Simulation summary

PtAl2 [Fm-3m], fluorite-type structure, in tension along [210], other stresses relaxed; DFT-r2SCAN (remark: not checked against measurements; approximate; only a few wavevectors were tested); Cauchy stress at the first lattice instability (elastic type): 9.46 GPa; critical engineering tensile strain εc for the first lattice instability: 8.3 %